DFT results

Task: estimate the PBE result for Ni$_5$SiAs$_3$ [C2/c].
Answer: average volume per atom 14 Å³ per atom

Q: What does SevenNet-0+D3(BJ) (machine-learned potential) give for Mg$_2$Cd$_3$Sn$_3$O$_8$ [C2] (remark: doubtful: it relaxed to a cell whose proportions differ from the given one's by over 8%)?
A: The average volume per atom is 15 Å³ per atom.